Calculated properties

formula  symmetry  system  method  remark  result
zinc-blende gallium monoarsenide  F-43m  Si–vacancy defect pair (Si_As–V_Ga), charge -1, spin 1/2, about Cs symmetry, nucleus: Ga with 4 As at 2.45 to 2.47 Å, 2.46 Å from the atom with the most spin, mean of 2 alike  HSE06 hybrid DFT  this charge is never the stable one; the isotropic part lacks core polarization  smallest-magnitude principal value of the ⁶⁹Ga hyperfine tensor -29.7 MHz; intermediate-magnitude principal value of the ⁶⁹Ga hyperfine tensor -45.0 MHz; largest-magnitude principal value of the ⁶⁹Ga hyperfine tensor -48.5 MHz
molybdenum  Im-3m  interstitial I (I_i) diffusion, P_HI = P_H2 = 1 bar, hypothetical dilute solution with compound formation suppressed  PBEsol + harmonic transition-state theory on rescaled r²SCAN geometries and vibrations  not checked against measurements; the small cell strains the interstitial, raising its energy; the small cell strains the saddle, raising its energy  base-10 logarithm of the permeability in atoms per meter per second at 100 °C -132.6; base-10 logarithm of the permeability in atoms per meter per second at 400 °C -66.3; base-10 logarithm of the permeability in atoms per meter per second at 800 °C -35.5
w-indium mononitride  -  Si replacing In (Si_In), 1E20 defects/cc, defect charge +1, free-carrier scattering off  r²SCAN + T-matrix and Boltzmann transport  this method missed its lab check on dopants that give free carriers  average mass-only phonon-defect scattering rate at 0.5 THz 0.011 ns⁻¹; average mass-only phonon-defect scattering rate at 1 THz 0.17 ns⁻¹; average mass-only phonon-defect scattering rate at 1.5 THz 0.79 ns⁻¹; average mass-only phonon-defect scattering rate at 2 THz 2.3 ns⁻¹; average mass-only phonon-defect scattering rate at 3 THz 19 ns⁻¹; average mass-only phonon-defect scattering rate at 4 THz 48 ns⁻¹
shorted capacitor of polar (Pca21) Hf0.5Zr0.5O2 (001) on Ti-ended TiN(111) and under Mo(110)  -  8 cation planes thick, ordered alloy, rock-salt TiN and bcc Mo strained to fit the film, abrupt single-domain model, polarization counted from cubic fluorite, polarized away from the top interface  r²SCAN+rVV10  not checked against measurements; the film became distorted at an interface  electric field in the film perpendicular to the interfaces (positive in the polarisation direction) -6.3 MV/cm
oxygen interstitial (O_i) in the vicinity of the SiO2–4H-SiC(1-100) interface  -  0.1 Å from interface 2 on the a-SiO2 side, q = +2: 3 Si neighbours, q = -2: 2 Si neighbours, EF = E_VBM(4H-SiC), O2 molecule as reference  r2SCAN meta-GGA  one site in one model; its rebonding leaves an atom further out short of a bond; not checked against measurements  ΔHf (q = -1) 1.38 eV
In-Ga-Zn oxide (amorphous, 5:1:6 metal atomic ratio)  -  O atom (bonded to 3 In and 1 Ga; 3.36 Å from the defect) at an O vacancy holding one H (charge +1; as H on metal; the missing O was bonded to 3 In; nearest metals In at 2.1 Å, In at 2.3 Å, In at 2.5 Å, Zn at 3.4 Å and In at 3.5 Å)  r2SCAN meta-GGA  such values missed their lab check; a learned potential made the glass  ¹⁷O quadrupole coupling C_Q (eQV_zz/h) -2.10 MHz; asymmetry parameter of the nuclear quadrupole interaction 0.11
rock salt ZnO with Na on 8.33% of the cation sites and Al on 8.33% of the cation sites  -  stress-free, one quasi-random Zn40Na4Al4O48 cell  HSE06 on r²SCAN+rVV10 geometries  not checked against measurements  ΔE_VBM with respect to the wurtzite phase (aligned at anion sites) -0.15 eV; shift of the conduction band minimum from its wurtzite-phase value, referenced to the anions 0.38 eV
OH-terminated α-cristobalite SiO2(101) with 4.9 OH nm⁻² as single silanols  -  reaction In-O-H* + GaMe3 → In-O-GaMe2* + CH4 (next cycle's ligand exchange; following O-H* + InMe3 → O-InMe2* + CH4 and then O-InMe2* + H2O → O-InMe(OH)* + CH4 and then O-InMe(OH)* + H2O → O-In(OH)2* + CH4; the grafted In is bonded to one O and one OH of the surface), computational cell spanning 1.63 nm^2  HSE06-D3(BJ)//r²SCAN+rVV10  the starting surface has a lower form  theoretical E_LUMO − E_HOMO of the thin slab before the step (surface states counted) 6.17 eV; ε_HOMO of the starting slab relative to the vacuum level -8.52 eV; position of the initial slab's lowest empty electronic state relative to E_vac -2.35 eV; theoretical thin-slab band gap including surface states after the reaction and removal of any gaseous product 4.55 eV; E_HOMO − E_vac of the slab after the reaction step with any gaseous product removed -6.70 eV; vacuum-referenced LUMO level of the slab after the step and desorption of any gaseous product -2.15 eV
In-Ga-Zn oxide (amorphous, 2:3:1 metal atomic ratio)  -  In atom (bonded to 6 O; 3.78 Å from the defect) at an O vacancy with one H 2.9 Å away (charge -1; as H on metal; the missing O was bonded to 1 In and 2 Ga; the metals nearest to the vacant site are Ga at 1.4 Å, Ga at 1.6 Å, In at 2.2 Å, Ga at 2.8 Å and Ga at 3.5 Å)  HSE06 on r²SCAN geometries  such values missed their lab check, which had only other elements; a learned potential made the glass; metals trap two of the electrons, and in HSE06 such forms are almost never as stable as charge +1  C_Q (e²qQ/h) of ¹¹⁵In -231 MHz
zinc-blende SiGe  F-43m  Hg on Si's site, an ordered alloy, charge +1, spin 3/2, about Td symmetry, nucleus: Si with 4 Ge at 2.38 to 2.40 Å, 3.96 Å from the atom with the most spin, mean of 12 alike  HSE06 hybrid DFT  the ground state is unsure; probably depends on the cell's size; sensitive to the k-mesh; the isotropic part lacks core polarization  Fermi-contact hyperfine coupling a for silicon-29 0.61 MHz; anisotropic part b of the silicon-29 hyperfine interaction (where A∥ = a + 2b) -1.27 MHz
Mg3CdTe4  P-43m  interstitial Pd, an ordered alloy  DD-RSH-CAM  a lower state may be missing; this method missed its lab check on levels  emission FWHM at room temperature for electron capture in charge state +1 0.30 eV
Sb_Si at the coincidence-site-lattice interface between Si-terminated CoSi2(111) and bilayer graphene  -  1 solute per 1.10 nm², 3:7 surface-cell coincidence, twist 10.9°, graphene strain 0.1% and 0.1%  RPBE+D4  not checked against measurements; an idealized interface, with no sites tried inside the graphene  E_seg,min (from a substitutional site in bulk CoSi2, negative if bound) -2.33 eV
elemental ruthenium  P63/mmc  cleavage along a (0001) plane doped with Mo at Ru sites, Mo coverage 3.95 atoms nm⁻² or 1 per 4 primitive 1×1 cells, no net cell charge, cleavage through a 2.13 Å interlayer gap  r²SCAN+rVV10 on r²SCAN geometries  not checked against measurements  rigid ΔW_sep per Mo atom (doped minus pure crystal) 0.05 eV; maximum traction under rigid separation (estimated at the r2SCAN peak-traction opening) 41.9 GPa; relative change in peak traction compared with the pure crystal, estimated at the r2SCAN peak opening -0.3 %
a 2-atom Sn cluster on Si(111), with one CH3 on each top Si atom  -  lowest flat-lying form  r²SCAN+rVV10  -  minimum Sn–Sn distance within the cluster 2.76 Å; closest contact with a surface H atom 3.05 Å; net Bader charge of the cluster 0.04 e; total Hirshfeld spin moment of the cluster 1.8 Bohr magnetons; binding energy of the cluster to the surface, relative to the free cluster in the same frozen geometry (positive if bound) 0.31 eV
In-Ga-Zn oxide (amorphous, 2:1:3 metal atomic ratio)  -  O atom (of a hydroxyl; neighbours Zn at 2.06 Å (which has 4 O), In at 2.08 Å (5 O), Zn at 2.14 Å (5 O); H at 1.037 Å; 1.04 Å from the defect) at interstitial H (charge +1; as a hydroxyl; nearest metals In at 2.4 Å, Zn at 2.4 Å, Zn at 2.5 Å, Zn at 2.6 Å and Zn at 2.7 Å)  r²SCAN ΔSCF  a learned potential made the glass; without the cell's charged background, about 0.2 eV higher per unit of positive charge  O 1s chemical shift in binding energy, referenced to the average of all O sites in the defect-free film 1.05 eV
fluorinated wurtzite ZnO(10-10), with 11.9 F per nm²  -  reaction Zn(acnac)* + F* + Hacnac(g) → Zn(acnac)2* + HF(g) (acnac = 4-iminopent-2-en-2-olate) at a top Zn atom (originally bonded to 4 F and 1 O), 1.34 nm² cell  rev-vdW-DF2//r²SCAN+rVV10  not checked against measurements; the surface is metastable, as it has a lower form  ΔE_uptake of the ligand -0.66 eV
bare W(110)  -  surface W atom (bonded to 10 W, and to Cl and Sn of the adsorbate; 0.1 Å above the adsorbate-free surface's top heavy atom; one of 2 alike) beside reacted SnCl4 (split into Sn (on W) and 4 × Cl (on W)), coverage 0.88 per nm²  r²SCAN ΔSCF on r²SCAN+rVV10 geometries  its lab check passed, but had no case like this; other products may be lower  W 4f7/2 core-level binding energy relative to EF (calibrated against one experimental peak) 31.22 eV; W 4f7/2 BE shift from the substrate signal -0.17 eV; ΔBE_initial(W 4f7/2) vs. substrate peak -0.06 eV; core-hole screening contribution to the W 4f7/2 BE shift relative to the substrate signal -0.11 eV
rutile (titanium(IV) oxide)  -  F–F defect pair (F_O–F_O), charge 0, spin 1, about C2 symmetry, nucleus: O with 3 Ti at 1.86 to 2.03 Å, 2.03 Å from the atom with the most spin, mean of 2 alike  r²SCAN on HSE06 geometries  -  spin density integrated over the atom's Voronoi cell 0.010 electrons
ruthenium monoaluminide  Pm-3m  atomic Cl adsorbate on the (110)-oriented surface, bulk-terminated stepped (5 4 -1) surface, step edge along [1-11], terrace width 10.9 Å, one Cl per 10.3 Å of step length, step site coordinated to 1 Al and 1 Ru at the step edge plus 1 Ru on the terrace  DFT (PBEsol)  -  height h above the ideal (unrelaxed) step edge 1.80 Å; lateral position relative to the bulk-terminated step edge (lower-terrace side positive) -0.53 Å; nearest Cl–Al separation 2.33 Å
aqueous Si-O scission with the HF/H3O⁺ pair as the etchant (Si(OH)3-OSi(OSiH3)3 cluster for SiO2)  -  extra explicit H2O: 3, etchant: 1 mol/L, preassociated, mechanism: associative  ωB97M-V/SMD//B3LYP-D4  this method missed its lab check; in ωB97M-V/SMD it lies below a neighboring minimum, so is no barrier from that side  relative Gibbs energy of TS2 (hydrogen transfer, 25 °C, separated reactants as zero) 32.3 kJ/mol
gaseous Al(OiPr)  -  name: isopropoxoaluminium  binary-encounter-Bethe (BEB) theory on Hartree-Fock orbitals with an ωB97M-V threshold  this method missed its lab check  maximum total electron-impact ionization cross section 12.4 Å²
transition state in the aqueous oxidation of the Ge-Ge bond of GeH2(OH)-GeH3 (a cluster model of germanium) by H2O2 with NH3  -  3 further explicit waters, etchant at 1 mol/L, its parts already together, one-step oxidation; at this point: 2 Ge-O bonds form, Ge-Ge breaks, O-O breaks and H transfer  ωB97M-V/SMD//B3LYP-D4  -  Wiberg bond index of the Ge–Ge bond to the leaving group 0.64; intrinsic atomic orbital (IAO) charge on the Ge center 0.87 e; IAO charge on the leaving Ge 0.14 e; Wiberg bond index (WBI) for the incipient Ge–O bond 0.56
aqueous cleavage of the Si-O bond of SiH(CH3)2-OSiH3 (a cluster model of a silylated oxide or low-k film) by HF  -  microsolvated by 3 extra waters, 1 mol/L etchant, associative route  ωB97M-V/C-PCM//B3LYP-D4  this method missed its lab check; in ωB97M-V/SMD it lies below a neighboring minimum, so is no barrier from that side  G_rel of the 1st TS (Si–F formation with 2-fold H transfer, 25 °C, separated reactants as reference) 89.5 kJ/mol
HF* on Al-terminated D0₂₃ (tI16) ZrAl3(110)  -  -  rev-vdW-DF2  some starts fell apart, so it may be short-lived  d(F_ads–Al_surf), shortest 2.29 Å; internal F-H bond length of the adsorbate 0.98 Å
indium monophosphide  F-43m  O substituting for P at the In core of a 30° Shockley partial, Burgers vector 1/6⟨112⟩, line along ⟨110⟩, glide plane (111), core structure: glide set, with its core atoms paired along the line, one defect per 16.7 Å of line  HSE06 on r²SCAN geometries  not checked against measurements  equilibrium charge state q at the dislocation core for EF = E_VBM + 65% of Eg 1 e; lowest-formation-energy charge state in the bulk crystal, EF − EV = 65% of Eg 1 e; ε(+1/0) − E_VBM in the bulk 1.14 eV
third intermediate in the aqueous cleavage of the Si-N bond of Si(NHSiH3)2(NH2)-NHSiH3 (a cluster model of silicon nitride) by F⁻ with NH4⁺  -  3 further explicit waters, etchant at 1 mol/L, its parts already together, associative path; at this point: adduct  ωB97M-V/SMD//B3LYP-D4  -  Si-N WBO (bond to leaving group) 0.42; intrinsic atomic orbital (IAO) charge on the Si center 1.74 e; IAO charge on the leaving N -0.96 e; Si-F Wiberg bond order (new bond) 0.45
wurtzite gallium mononitride  -  Fe–Li defect pair (Fe_Ga–Li_i), charge 0, spin 2, about Cs symmetry, nucleus: Ga with 4 N at 1.91 to 1.97 Å, 3.19 Å from the atom with the most spin  PBEsol on HSE06 geometries  -  ⁶⁹Ga quadrupole coupling constant -6.87 MHz; spin density integrated over the atom's Voronoi cell 0.010 electrons
In-Ga-Zn oxide (amorphous, 3:2:1 metal atomic ratio)  -  In atom (bonded to 5 O; to 6 O without the defect; 2.94 Å from the defect) at an O vacancy holding one H (charge -1; as H on metal; the missing O was bonded to 2 In and 2 Ga; nearest metals Ga at 1.6 Å, Ga at 1.7 Å, In at 2.5 Å, In at 2.9 Å and In at 3.5 Å)  LAK on r²SCAN geometries  such values missed their lab check, which had only other elements; a learned potential made the glass; metals trap two of the electrons, and in HSE06 such forms are almost never as stable as charge +1; includes a lasting rearrangement of the glass; the sign means little, as η is near 1  C_Q (e²qQ/h) of ¹¹⁵In -217 MHz
alpha-Al2O3  R-3c  Mn on Al's site, charge 0, spin 2, about C1 symmetry, nucleus: O with 3 Al at 1.83 to 1.97 Å and 1 Mn at 2.07 Å, 2.07 Å from the atom with the most spin  HSE06 hybrid DFT  -  l = 1 component of the spin population in the atom's PAW sphere 0.028 electrons
ligand-exchange intermediate for HfF4(g) + Ga(CH3)3(g) → Hf(CH3)F3(g) + Ga(CH3)2F(g)  -  total spin 0, having both the existing and the new bonds  ωB97M-V//ωB97X-D3(BJ)  not checked against measurements  relative enthalpy ΔH at 298 K (isolated reactants taken as zero) -46.6 kJ/mol
amorphous Ga-Zn oxide (Ga:Zn = 2:1)  -  O atom (neighbours Ga at 1.86 Å (which has 4 O), Ga at 2.03 Å (4 O), Zn at 2.03 Å (5 O), Zn at 2.07 Å (5 O); 3.77 Å from the defect) at an O vacancy with one H 3.6 Å away (charge -1; as H on metal; the missing O was bonded to 2 Ga and 1 Zn; the metals nearest to the vacant site are Ga at 1.5 Å, Ga at 1.6 Å, Zn at 2.1 Å, Ga at 3.2 Å and Ga at 3.2 Å)  HSE06 ΔSCF on r²SCAN geometries  not checked against measurements; a learned potential made the glass; metals trap two of the electrons; includes a lasting rearrangement of the glass; without the cell's charged background, about 0.2 eV higher per unit of positive charge  O 1s chemical shift in binding energy, referenced to the average of all O sites in the defect-free film -0.39 eV
SiGe (F-43m) with O on 1.56% of the Si sites (3.7×10²⁰ cm⁻³)  -  ordered alloy, periodic array of neutral dopants, at the undoped r2SCAN lattice, site symmetry 3m, no spin-orbit coupling  TASK on r²SCAN geometries  not checked against measurements; another form is close in energy, and other methods may prefer it  conduction valley offset ΔEL from the band edge (undoped host) 0.541 eV; doping shift ΔEL − ΔEc of the CB valley at L relative to the band edge -0.007 eV